DFT results

| crystal | symmetry | system | method | result |
|---|---|---|---|---|
| tetragonal Mg2AgInTe4 | I-42m | Pb_In defect, 1 of 5 replaced | DFT-r2SCAN | unit cell dimension a 6.532 Å; lattice parameter c 12.87 Å; ⟨d⟩ from the doped site to its 4 NNs 3.008 Å; ΔV_atom/V_atom 1.080 % |
| rhombohedral Ba2BiI(11-20) | R-3m | d_slab = 12.6 Å | DFT-PBEsol | surface energy per unit area 0.50 J/m^2 |